Simulation summary

Within PBEsol+D3, a (110)-oriented surface of tiemannite (HgSe) (slab thickness = 8.7 Å) (remark: doubtful: it includes the strain energy of another functional's geometry) is found to have an E_surf of 0.32 J m⁻². Li2SbNbO6 (11-20) in R-3, No. 148 (slab thickness = 5.2 Å) was studied in PBE, where its E_surf equals 0.80 J m⁻². Experiment gives Ni (Fm-3m) a mean surface energy of 2.28 J/m². Ni (110) in Fm-3m, No. 225 (slab thickness = 4.9 Å) was studied in EAM (force field), where its E_surf equals 1.97 J m⁻². The (100) surface of CoCuGe2 in Pmn21 (3.5 Å film) was studied in vdW-DF2 (remark: doubtful: it includes the strain energy of another functional's geometry), where its E_surf equals 0.52 J m⁻². AlInAsSb (11-20) in P3m1, No. 156 (slab thickness = 4.3 Å) was studied in PBEsol (remark: doubtful: it includes the strain energy of another functional's geometry), where its E_surf equals 0.40 J m⁻². Within PET-OMat-S (machine-learned potential), GaTa2C MAX phase (10-10) (slab thickness = 13.4 Å) is found to have an E_surf of 2.72 J m⁻². BaSeS (010) in Cc, No. 9 (slab thickness = 7.4 Å) was studied in PBE, where its E_surf equals 0.54 J m⁻². Within PBE, hexagonal Na3Sb (0001) (slab thickness = 19.1 Å) is found to have an E_surf of 0.26 J m⁻². The (110) surface of LiBeIrCu in F-43m (9.8 Å film) was studied in PBEsol, where its E_surf equals 1.55 J m⁻². Within MACE-MPA-0 (machine-learned potential), NiPtRu2 (110) in P4mm, No. 99 (slab thickness = 7.6 Å) is found to have an E_surf of 2.40 J m⁻². Within EAM (force field), FeCo (010) in Cmmm, No. 65 (slab thickness = 8.0 Å) is found to have an E_surf of 1.78 J m⁻². Within SevenNet-l3i5 (machine-learned potential), rocksalt NiO (110) (slab thickness = 7.4 Å) (remark: not the ground state) is found to have an E_surf of 2.04 J m⁻². rutile SnO2 (100) in P42/mnm, No. 136 (slab thickness = 12.0 Å) was studied in PW91, where its E_surf equals 1.09 J m⁻². Within r2SCAN, TaTiCN (11-20) in R3m, No. 160 (slab thickness = 4.6 Å) (remark: doubtful: it includes the strain energy of another functional's geometry) is found to have an E_surf of 3.29 J m⁻². Within PBEsol, the (11-20) surface of Mg4SiGe in R-3m (9.0 Å film) (remark: doubtful: it includes the strain energy of another functional's geometry) is found to have an E_surf of 0.83 J m⁻². AlInO3 (11-20) in R3c, No. 161 (slab thickness = 7.8 Å) was studied in MACE-MPA-0 (machine-learned potential), where its E_surf equals 1.22 J m⁻².